BaLi<sub>2</sub>GeO<sub>4</sub> (No. 121) by rigid-ion Morse (force field) -> polycrystalline shear modulus in the Voigt-Reuss-Hill approximation 32.16 GPa, Hill-averaged Young's modulus 84.55 GPa, C<sub>11</sub> 129.2 GPa, C<sub>12</sub> 75.52 GPa, C<sub>13</sub> 42.43 GPa, C<sub>33</sub> 114.0 GPa
Sc<sub>2</sub>ZnGeN<sub>4</sub> (No. 121), in the ZnIn<sub>2</sub>GeN<sub>4</sub> lattice by GGA-PBEsol -> polycrystalline shear modulus in the Voigt-Reuss-Hill approximation 50.67 GPa, Hill-averaged Young's modulus 134.7 GPa, C<sub>11</sub> 168.3 GPa, C<sub>12</sub> 117.3 GPa, C<sub>13</sub> 106.3 GPa
ordered Ba<sub>0.5</sub>Sr<sub>0.5</sub>RhO<sub>3</sub> (No. 156) by SevenNet-l3i5 (machine-learned potential) -> polycrystalline shear modulus in the Voigt-Reuss-Hill approximation 12.61 GPa, Hill-averaged Young's modulus 35.22 GPa, C<sub>11</sub> 103.5 GPa, C<sub>12</sub> 45.80 GPa, C<sub>13</sub> 29.32 GPa, C<sub>33</sub> 97.25 GPa
Lu2Ni2O7 (Fd-3m) by BEEF-vdW -> polycrystalline shear modulus in the Voigt-Reuss-Hill approximation 102.0 GPa, Hill-averaged Young's modulus 257.7 GPa, C<sub>11</sub> 308.7 GPa, C<sub>12</sub> 116.8 GPa, C<sub>44</sub> 106.3 GPa